quartz (silica) (space group P3_221), C_Si-C_Si pair, charge +1, C1 symmetry, local vibrational mode: the 3rd highest of 5 / r2SCAN (remark: its lab check passed, but had no case like this) / ¹²C→¹³C isotope shift of the harmonic frequency with both defect C atoms substituted: -38.2 cm-1
4H-silicon carbide, H_i-C_i pair, 4H polytype, charge +1, Cs symmetry, local vibrational mode: the 3rd highest of 6, a bend or wag of H across its bond to C / r2SCAN / ¹²C→¹³C isotope shift of the harmonic frequency for the defect's C atom: -8.3 cm-1 / Δω_harm (¹²C→¹³C, one C at 1.34 Å from defect C): -2.9 cm-1
monoclinic hafnium oxide (space group P2_1/c), H_i-In_Hf pair, charge 0, C1 symmetry, local vibrational mode: the 2nd highest of 2, a bend or wag of H across its bond to O / r2SCAN / harmonic isotopic shift on replacing ¹⁶O with ¹⁸O at a site 0.97 Å from the defect's H: -3.0 cm-1
InGaZnO4 (space group P2/m), N on O's site next to N on O's site, Ga and Zn ordered in rows, charge +3, C1 symmetry, local vibrational mode: the only one found about its light atoms, mainly a stretch of N-N / r2SCAN (remark: its lab check passed, but had no case like this; further local modes may be missing) / harmonic isotopic shift on replacing both ¹⁴N atoms of the defect with ¹⁵N: -63.7 cm-1
diamond cubic silicon (space group Fd-3m), N_i-Ge_Si pair, charge -1, C1 symmetry, local vibrational mode: the 2nd highest of 2 / r2SCAN / harmonic wavenumber shift Δν for ¹⁵N-for-¹⁴N substitution at the defect's nitrogen atom: -4.1 cm-1
beta-silicon nitride, Hf_Si-B_Si pair, charge 0, C1 but nearly Cs symmetry, local vibrational mode: the 2nd highest of 3, in a phonon gap / r2SCAN (remark: its lab check passed, but had no case like this; may lie within the host's longitudinal optical band) / ¹¹B→¹⁰B isotope shift of the harmonic frequency for the defect's B atom: 15.7 cm-1 / Δω_harm (¹⁴N → ¹⁵N at an N site 1.58 Å from the defect B): -7.8 cm-1